Simulation summary

## (2×1)-O/Mo(110) with 1/2 ML of O at 3-fold sites, reaction H2 → H* + H* (on the surface's metal atoms), lateral cell area: 1.12 nm²
RPBE//r2SCAN+rVV10 results
remark: not checked against measurements
reaction energy (from the separated reactants to the adsorbed products): -0.47 eV

## Si(001)-(2×1):H surface, apart from the reacting sites, reaction H* + Cl* → HCl(g) (recombinative desorption) at the two atoms of one dimer (Si-H and Ge-Cl), 2.36 nm² slab cell
r2SCAN+rVV10 results
remark: not checked against measurements
reaction energy (to the separated products): 2.51 eV
reaction energy (to the adsorbed products, before desorption): 2.39 eV
desorption energy of the gaseous product: 0.13 eV

## amorphous WO3 surface bearing 4.1 OH groups per square nanometer, a model of the native oxide on W metal, reaction butanal → C4H7O* + H* (by C-H scission), lateral cell area: 1.46 nm²
optB88-vdW//r2SCAN+rVV10 results
remark: not checked against measurements; one patch of a glass that a learned potential made
reaction energy (from the separated reactants to the adsorbed products): -0.19 eV

## clean p(2×2)-reconstructed Si(100) surface with buckled dimers, etch step (*Si)2(*SiI)SiI → (*Si)2SiI2 + *Si (I moving from its neighbour; once the site has reacted with 1 I2), lateral cell area of 1.18 nm²
HSE06-D3(BJ)//r2SCAN+rVV10 results
remark: not checked against measurements; other bonds change too
reaction energy (to the product, at the best site found): 2.51 eV